We ran HSE06 on CdHfZn (I4mm, No. 107) and found that its θ_D^el is 260.1 K.

When Sb2SSeTe (P21/m) (+3% biaxial strain in the (010) plane, other dimensions held) is calculated with r²SCAN+D3(BJ), the mean nearest-neighbour (NN) spacing is 2.676 Å, the minimum first-shell distance around Sb is 2.500 Å and the longest Sb–X distance (X = first-shell neighbor) is 3.348 Å.

We ran GGA-PBEsol on CeAgO (P4/nmm) (remark: without LO-TO splitting) and found that its highest optical phonon frequency at Γ is 445 cm⁻¹.

We ran HSE06 on GeSn4SeTe4 (I4mm, No. 107) and found that its formation energy per atom is -0.23 eV per atom.

We ran MS-PBEl on Pd6AgAu3Sn2 (Cm, No. 8) and found that its volume is 16.3 Å^3/atom.

We ran rev-vdW-DF2 on HfTiMo2Si4 (Pm, No. 6) and found that its N(E) within ~0.2 eV of E_F is 0.483 states/eV per atom.

We ran r²SCAN on Sc2ZrPdPt2 (C2/c, No. 15) ((001)-plane biaxial strain: -1%) and found that its longest Zr–X distance (X = first-shell neighbor) is 2.792 Å and its out-of-plane strain ε_⊥ for the (001) orientation is 0.908 %.

We ran HSEsol on YScAu (I4mm, No. 107) and found that its N(E) within ~0.2 eV of E_F is 0.617 states/eV per atom and its Fermi velocity averaged over the Fermi surface is 3.970 10⁵ m/s.